Calculated properties

Task: estimate the PET-OMat-S (machine-learned potential) result for Li₂SiSe₃ [Cc].
Answer: energy of formation -0.9 eV per atom

Task: estimate the rev-vdW-DF2 result for AgGaSi5 [P4/mmm] (remark: doubtful: it includes the strain energy of another functional's geometry).
Answer: energy of formation 0.5 eV per atom

Q: What does PET-OMAD-S (machine-learned potential) give for HgZn3S2Se2 [Amm2]?
A: The energy of formation is -0.6 eV per atom.

Q: What does PET-OMat-S (machine-learned potential) give for MoRu₂ [P6₃/mmc]?
A: The energy of formation is 0.0 eV per atom.

Task: estimate the MACE-MPA-0 (machine-learned potential) result for Ag₃Tl₂BiO₆ [C2/m].
Answer: energy of formation -0.7 eV per atom

Q: What does PET-OMAD-S (machine-learned potential) give for Ag7Pt [Fm-3m]?
A: The energy of formation is 0.0 eV per atom.

Task: estimate the SevenNet-0 (machine-learned potential) result for CoSnSi [P2₁/m].
Answer: energy of formation -0.3 eV per atom

Q: What does OFR2 give for Sc₂Pd₃Sn₂ [R3m]?
A: The energy of formation is -0.9 eV per atom.

Task: estimate the LAK result for NbSiC2 [R3m] (remark: doubtful: it includes the strain energy of another functional's geometry).
Answer: energy of formation 0.1 eV per atom

Q: What does r2SCAN+D4 give for K₃GaP₂O₈ [C2/m] (remark: doubtful: it includes the strain energy of another functional's geometry)?
A: The energy of formation is -2.5 eV per atom.

Q: What does vdW-DF3-opt1 give for Ru2ZnAl3 [Cmmm]?
A: The energy of formation is -0.5 eV per atom.

Task: estimate the HSE06 result for ZrVNi2Ge4 [P4mm] (remark: doubtful).
Answer: energy of formation -0.5 eV per atom

Task: estimate the PBEsol result for In₅P₂As₃ [I-4m2].
Answer: energy of formation -0.2 eV per atom

Q: What does MS0 give for Sn2TeSe2S4 [C2] (remark: doubtful: it includes the strain energy of another functional's geometry)?
A: The energy of formation is -0.2 eV per atom.

Task: estimate the LDA result for HfTiGa2Sb2 [Imma] (remark: doubtful: it includes the strain energy of another functional's geometry).
Answer: energy of formation -0.4 eV per atom

Task: estimate the PET-OMat-S (machine-learned potential) result for Au₃GaSb₂ [I4/mmm].
Answer: energy of formation -0.1 eV per atom

Q: What does PET-OMAD-S (machine-learned potential) give for Rb₂PtP₂ [Cmcm]?
A: The energy of formation is -0.5 eV per atom.

Q: What does rev-vdW-DF2 give for Ge₂BiGaTe₅ [Cm]?
A: The energy of formation is -0.1 eV per atom.

Task: estimate the SevenNet-l3i5 (machine-learned potential) result for MgLaIr₂Ge₂ [P-3m1].
Answer: energy of formation -0.7 eV per atom

Q: What does r2SCAN give for Sc2BrCl5 [P1] (remark: doubtful: it includes the strain energy of another functional's geometry)?
A: The energy of formation is -2.4 eV per atom.

Task: estimate the r2SCAN result for NbAu₂ [Cmcm].
Answer: energy of formation -0.1 eV per atom

Task: estimate the PBEsol result for Ca₃PbGa₄O₁₀ [P1].
Answer: energy of formation -2.2 eV per atom

Q: What does MS-B86bl give for Ag₂Pd₃Zn [P4/mmm]?
A: The energy of formation is -0.2 eV per atom.

Q: What does PET-MAD-S 1.6 (machine-learned potential) give for BaRh6Si4 [P-6m2]?
A: The energy of formation is -0.8 eV per atom.